Calculated properties

Compound, Symmetry, System, Functional, Remark, Result
polar o-ZrO2 with 6.25% of the cations replaced by La and 1.56% of the O sites left vacant as compensation, -, "(111)-oriented film at +1% epitaxial strain, biaxial, one Zr30La2O63 special quasirandom structure, uniform switching through the t-phase", DFT-PBEsol, the same calculation in r2SCAN+rVV10 missed its lab check; the tetragonal structure is distorted; real films switch at far lower fields, intrinsic coercive field from the path's steepest slope (forward) 9.5 MV/cm; intrinsic coercive field from the path's steepest slope (backward) 4.2 MV/cm
wurtzite InN, P63mc, "V on In's site, charge +2, no free-carrier scattering, 1e20 defects/cm³, averaged over directions", HSE06 (partly with r2SCAN force constants) + T-matrix and Boltzmann transport, "the same calculation in r2SCAN missed its lab check on dopants that give free carriers; the defect's scattering is probably a little low; the change in the bonds probably reaches beyond the atoms calculated; from a small supercell, whose images affect the defect strongly", lattice thermal conductivity at 300 K (with only the defect's force-constant change) 69.2 W/(m K)
gaseous Re(OOH)Cl4, -, -, PBE0-D3(BJ)//ωB97X-D3(BJ), "the singlet is spin-contaminated, so the true gap may be twice this; strong spin-orbit coupling is left out", energy of the singlet relative to the triplet 30.2 kJ/mol
CH3CH2O adsorbed on Ru(0001) precovered with 11.8 F per nm², -, 1.02 nm² cell, rev-vdW-DF2, -, shortest bond from adsorbate O to surface Ru 2.08 Å; longest C-H bond length within the adsorbate 1.10 Å; C-C bond length within the adsorbate 1.50 Å; C-O bond length within the adsorbate 1.53 Å
Sn(C2H5)Cl + Zn(C2H5)2 → Sn(C2H5)2 + Zn(C2H5)Cl (gas-phase ligand exchange), -, -, CCSD(T)//ωB97X-D3(BJ), not checked against measurements, reaction enthalpy at 298 K -4.3 kJ/mol
missing Si atom close to the Si4O5N2/Si(001) heterointerface, -, "depth 5.1 Å in Si (interface 1), site coordinated by 4 Si", DFT-HSE06, one site in one model; one charge is only metastable; this method missed its lab check; includes rebonding, vertical level above valence band of Si (charge -1 to -2) 1.65 eV; relaxation energy after the vertical transition (charge -1 to -2) 0.40 eV; vertical level above valence band of Si (charge -2 to -1) 0.91 eV; relaxation energy after the vertical transition (charge -2 to -1) 0.34 eV; mass-weighted displacement ΔQ between the charge states (-1/-2) 4.6 amu^½ Å
"gallium zinc oxide (amorphous, 5 Ga per 1 Zn)", -, "Ga atom (with a share of the trapped electrons; neighbours O at 1.84, 1.91 and 1.95 Å; nearest metal Ga at 2.39 Å; 2.47 Å from the defect) at interstitial H (charge -1; as a hydroxyl; nearest metals Ga at 2.3 Å, Ga at 2.5 Å, Ga at 2.6 Å, Zn at 2.7 Å and Ga at 2.9 Å)", LAK on r2SCAN geometries, such values missed their lab check; a learned potential made the glass; metals trap two of the electrons, quadrupole coupling C_Q of ⁷¹Ga -32.9 MHz; field-gradient asymmetry η 0.68
the transition state for diffusion of P into the Si-terminated NbSi2(10-12) surface, -, "1.0 P atoms/nm², between its most stable site on the surface and that up to 2.15 Å deep", rev-vdW-DF2, the saddle leads to a state with a displaced host atom, vibrational frequency of P in the fixed host (lower of two modes across the path) 311 cm⁻¹; vibrational frequency of P in the fixed host (higher of two modes across the path) 415 cm⁻¹
aluminum on the indium site with added fluorine near the interface of a-HfO2 on a-In2O3, -, at a depth of 6.7 Å in amorphous In2O3 from interface 1, DFT-r2SCAN, one site in one model; the glass itself may hold the carrier; includes a wider rearrangement of the stack; involves a charge at which the stack's own anions bond to each other; the same calculation in HSE06 missed its lab check, transition level above valence band of amorphous In2O3 (+1/-1) 0.87 eV
unpassivated germanium (100) in the p(2×2) tilted-dimer structure, -, "C atom (bonded to H, 2 C and Ru; C-C 1.44 to 1.49 Å, C-Ru 2.22 Å; one of 2 alike) of intact adsorbed Ru(EtCp)2, adsorbate coverage of 0.78 per nm²", HSE06 ΔSCF on r2SCAN+rVV10 geometries, "not checked against measurements; partly dissociated, with a bond stretched by over 18%", "core-level C 1s binding-energy shift (relative to C bonded to H, 2 C and Ru in gaseous Ru(EtCp)2, the higher in binding energy of 2 such) -0.92 eV"
CdTe, -, "tellurium–cadmium divacancy (V_{Te}–V_{Cd}), charge 0, atom: Cd with 4 Te at 2.79 to 2.87 Å, 4.5 Å from the defect", HSE06 ΔSCF on r2SCAN geometries, "such values missed their lab check, which had only other elements", core-level Cd 3d binding-energy shift (relative to the perfect crystal) -0.26 eV
H-saturated Si(110) (one H bonded to each top Si atom) after 9.6 H per nm² has been adsorbed, -, "removal of one surface atom as SiH4(g), 1.25 nm² supercell", RPBE//r2SCAN+rVV10, "not checked against measurements; a rebuilt layer, which a real surface needn't reach; an upper bound", "removal energy (at the easiest site found, with any ligands taken from the surface) 0.77 eV"
"amino-functionalized (001) facet of monoclinic-phase HfO2, carrying 3.8 NH2 bridges and 3.8 OH bridges per nm²", -, "surface Hf atom (bonded to 5 O and N, and to Cl of the adsorbate; 1.3 Å below the adsorbate-free surface's top heavy atom) beside intact adsorbed Cl2, adsorbate coverage of 0.95 per nm²", r2SCAN on r2SCAN+rVV10 geometries, "the surface is metastable, as it has a lower form; at best metastable, as a reacted form is lower; a bond of the surface opens", "Bader charge of Hf (ground state) 2.59 e; Bader charge of Hf (with the core hole, counting its charge) 2.72 e"
reactant complex of the gas-phase reaction HfCp2Cl2 + Si(NH2)4 → Hf(NHSi(NH2)3)Cp2Cl + HCl, -, singlet; second reactant: a molecular model of an amino group; surface modeled: silicon nitride, r2SCAN-D4//ωB97X-D3(BJ), not checked against measurements, enthalpy at 298 K relative to the separated reactants -21.2 kJ/mol
CaF2(111), -, "reaction Ca* + 2 F* + PMe3(g) → Ca vacancy + CaF2(PMe3)(g) at a top Ca atom (originally bonded to 7 F), 1.52 nm² supercell", rev-vdW-DF2//r2SCAN+rVV10, not checked against measurements, overall reaction energy per atom removed 5.13 eV
CH2CC* → CH2* + C2* on Al-terminated Ni2Al3(10-11), -, -, r2SCAN+rVV10//rev-vdW-DF2, not checked against measurements, reaction energy (each species adsorbed separately) 0.35 eV
a-SiO2 surface at a coverage of 4.1 OH/nm², -, "band of the symmetric Si-O stretch of O bonded to C and Si (mixed with the Si-C stretch of CH2 bonded to C and Si; one mode per cell) at the reacting site after the step O-H* + Si(nPr)(OMe)3 → O-Si(nPr)(OMe)2* + MeOH, 1.5 nm² surface cell", r2SCAN+rVV10, "such values missed their lab check in r2SCAN+rVV10; one small patch, and a learned potential made the glass; the product may have lower forms", harmonic wavenumber 803 cm-1; harmonic wavenumber with D in place of H 739 cm-1
CuAl, "C2/m, no. 12", "H at a vacancy of Cu near Cu on Al's site, replacing one 4i Al atom whose nearest neighbor is Cu at 2.43 Å, cell with β = 125°", DFT-r2SCAN, -, relaxation volume (240-site supercell) -7.0 Å³; distance from the defect atom to the nearest Cu atom 1.70 Å; Bader charge of the H defect atom -0.76 e
W(111)/w-Al0.86B0.14N(0001)/W(111) capacitor in short circuit, -, "8 cation monolayers, alloy ordered with zigzag chains of the minor cation, misfit taken up by straining the bcc W, atomically abrupt interfaces, no domain walls", r2SCAN+rVV10, the same calculation in HSE06 missed its lab check, electron barrier (interface that the polarization points away from) 3.02 eV; electron barrier (interface that the polarization points toward) 2.28 eV; hole barrier (interface that the polarization points away from) 2.04 eV; hole barrier (interface that the polarization points toward) 2.78 eV
"TiN/Al0.67Sc0.33N/TiN stack in short circuit ((0001)-oriented wurtzite film, Ti-terminated (111) electrodes)", -, "8 cation planes thick, ordered alloy with zigzag chains of the rarer cation, rock-salt TiN strained to fit the film, abrupt single-domain model, with 1 N removed and 1 O added for each outermost cation at its top interface, polarized away from the top interface, at the interface that the polarization points away from", r2SCAN+rVV10, not checked against measurements; the electrode is strained by up to 5.6%, distance from the film's outermost cations to the electrode's first plane 2.53 Å; buckling of the electrode's first plane 0.27 Å; Bader charge of the nearer half of the electrode 3.69 e/nm²; mean Bader charge of the film's outermost O -1.60 e; greatest height of the film's O beyond its outermost cations 1.21 Å
SiGe (F-43m) with Zn on 6.25% of the Si sites (1.5×10²¹ cm⁻³), -, "ordered alloy, periodic array of neutral dopants, at the undoped r2SCAN lattice, no spin-orbit coupling", LAK on r2SCAN geometries, not checked against measurements, Fermi level below the valence band edge (undoped host with as many holes in jellium) 0.655 eV
amorphous In-Ga oxide (In:Ga = 1:5), -, "Ga atom (with a share of the trapped electrons; neighbours O at 1.94, 2.00, 2.01 and 2.20 Å; nearest metal Ga at 2.54 Å; 3.38 Å from the defect) at interstitial H (charge -1; as a hydroxyl; nearest metals Ga at 2.4 Å, Ga at 2.5 Å, Ga at 2.5 Å, Ga at 2.7 Å and Ga at 2.8 Å)", LAK ΔSCF on r2SCAN geometries, "not checked against measurements; a learned potential made the glass; metals trap two of the electrons, and in HSE06 such forms are almost never as stable as charge +1; without the cell's charged background, about 0.2 eV higher per unit of positive charge", core-level Ga 2p binding-energy shift (relative to its element's mean in the defect-free film) -0.21 eV
wurtzite AlN, P63mc, "Be on Al's site next to Y on Al's site, charge -1", DFT-r2SCAN, -, Bader charge of N (one atom 3.5 Å from the defect's centre) -2.31 e; Bader charge of Al (mean over 2 atoms 4.0 Å from the defect's centre) 2.40 e; Bader charge of Al (mean over 2 atoms 4.3 Å from the defect's centre) 2.40 e
vapor-phase SiHCl insertion into a bond of SiCl(CH3)3 producing CH3SiHClSiCl(CH3)CH3, -, -, PW6B95-D3(BJ)//ωB97X-D3(BJ), -, reaction enthalpy at 298 K -186.6 kJ/mol
short-circuited Pt(001)/PbTiO3(001)/Pt(001) capacitor with a tetragonal P4mm film, -, "N = 17 cation planes, PbO-terminated, fcc Pt with the film's in-plane lattice constant, sharp-interface single-domain model, Ba on all terminal cation sites of the top interface, upward polarization, plane numbering starting at the bottom interface", r2SCAN+rVV10, not checked against measurements, out-of-plane polar cation-anion offset in cation plane 1 0.40 Å; out-of-plane polar cation-anion offset in cation plane 2 0.23 Å; out-of-plane polar cation-anion offset in cation plane 3 0.34 Å; out-of-plane polar cation-anion offset in cation plane 4 0.26 Å; out-of-plane polar cation-anion offset in cation plane 5 0.33 Å; out-of-plane polar cation-anion offset in cation plane 6 0.26 Å
"indium gallium oxide (amorphous, 3 In per 1 Ga)", -, "O atom (bonded to 3 In; 1.97 Å from the defect) at interstitial H (charge +1; as a hydroxyl; nearest metals In at 2.4 Å, In at 2.6 Å, In at 2.6 Å, In at 2.8 Å and In at 2.9 Å)", DFT-r2SCAN, "not checked against measurements; a learned potential made the glass; without the cell's charged background, about 0.2 eV higher per unit of positive charge; with the core hole its sign may differ", initial-state O 1s binding-energy shift (relative to its element's mean in the defect-free film) 0.47 eV; initial-state O 1s binding-energy shift (relative to the same atom without the defect) 0.26 eV
"F-doped amorphous In-Ga-O (one F_O, In:Ga = 2:1)", -, O site originally coordinated by Ga (1.90 Å) and two In (2.03 and 2.18 Å), HSE06 (relaxed in HSE06), a learned potential made the glass; not checked against measurements; one site in one model, "Fermi level, counted upwards from the conduction band minimum, at which the ion takes two electrons and parts into a neutral O vacancy and a distant ion (charge +1) 0.92 eV"
cleavage of the Ge–Cl bond in Ge(OH)3-Cl by aqueous HCl, -, "with 3 extra water molecules treated explicitly, 1 mol L⁻¹ preassembled etchant, via an associative pathway", r2SCAN-D4/SMD//B3LYP-D4, this method missed its lab check, "Gibbs energy barrier at 25 °C (largest rise from the reactants or any minimum reached first) 20.2 kJ/mol; log10 of the Eyring rate per bond in s⁻¹ (25 °C, 1 mol/L of preassociated etchant) 9.3"
"Sn-doped BAs (F-43m, 6.25% of B sites substituted, 2.3×10²¹ cm⁻³)", -, "periodically repeated neutral dopants, lattice constants fixed at the undoped r2SCAN values, no SOC", HSE06 on r2SCAN geometries, this method missed its lab check, optical effective mass (undoped host with as many electrons in rigid bands) 0.392 m_e; unscreened plasma energy (undoped host with as many electrons in rigid bands) 2.83 eV
the reaction SiH(CH3)3* → Si(CH3)3* + H* on Mo(110) precovered with 5.3 Br per nm², -, 1.12 nm² cell, harmonic transition-state theory on optB88-vdW//rev-vdW-DF2, "the same calculation in rev-vdW-DF2 missed its lab check on clean surfaces' barriers; the layer rearranges into a higher form than its reference, and a lower one may exist; any barrier to entering the layer is left out; may be too fast, as any rise to the separated fragments isn't counted", "log10 of the reaction probability per collision from the gas (300 °C, if the layer doesn't block it) -2.3"
Nb_Ru defect 4.2 Å beneath the Al/Ru-terminated (110) surface of RuAl, -, -, BEEF-vdW on rescaled rev-vdW-DF2 geometries, the same calculation in rev-vdW-DF2 missed its lab check on pure metals, "substitution energy (Nb taken from solid Nb, Ru returned to solid Ru) 0.56 eV"
RuSi, "Pm-3m, no. 221", "Ta-on-Ru substitution (Ta_{Ru}), rich limits from the elemental reference phases or the onset of spontaneous vacancy formation, neglecting secondary compound phases", DFT-r2SCAN, not checked against measurements, "solution energy (Ru-rich, Ta from bulk Ta) 0.94 eV; solution energy (Si-rich, Ta from bulk Ta) 0.67 eV"